Simulation summary

compound & system & functional & remark & infrared intensity (per cell, field normal to the surface) [km/mol] \\
\hline
α-cristobalite SiO2(101) with 4.9 single silanols per nm² & band of the bend of CH bonded to two C and Ru (mixed with the wag of CH2 bonded to two C; the 2nd highest in wavenumber of 8 such; one mode per cell) at the reacting site after the step Ru(chd)(CO)3 → Ru(chd)(CO)2* + CO (chd = 1,3-cyclohexadiene), 1.6 nm² cell & DFT-PBEsol & not checked against measurements; the product may have lower forms & 1.0 \\